Calculated properties

compound	space group	functional	ΔE_f [eV atom⁻¹]	experimental value
sphalerite-type CdTe	-	r2SCAN-L	-0.5	formation enthalpy = -92.5 kJ/mol, or -0.479 eV/atom (single crystal, 298 K)
CdYb2S4	Fd-3m	r2SCANh	-1.8	-
phenacite-type Zn2GeO4	-	PBEsol	-1.6	-
OsGe2	C2/m	optB86b-vdW	-0.1	-
Sr(NO3)2	Pa-3	revPBE+D3	-1.1	formation enthalpy = -975.6 kJ/mol, or -1.123 eV/atom (298 K)
ErCl3	C2/m	vdW-DF2	-2.6	formation enthalpy = -229.1 kcal/mol, or -2.484 eV/atom (298 K)
SnMn3	P63/mmc	LDA	0.2	-
K2Sn2S5	C2/c	PBE	-0.8	-
Mg2Pb	Fm-3m	AM05	0.0	formation enthalpy = -12.6 kcal/mol
Au3Ho	Pmmn	AM05	-0.7	-
RhSi	P21/c	MS2	-0.7	RhSi (P213): formation enthalpy = -122.17 kJ/mol, or -0.63312 eV/atom
1T-VCl2	-	r2SCAN+D4	-1.8	formation enthalpy = -452 kJ/mol
LiCu3TiS4	P-43m	r²SCAN	-1.0	-
LuCd4O10B3	Cm	HSE06+D3	-2.1	-
α-Ta5Si3	-	vdW-DF-cx	-0.6	formation enthalpy = -76 kcal/mol (298 K)
cubic SiP2	-	PBEsol	-0.2	-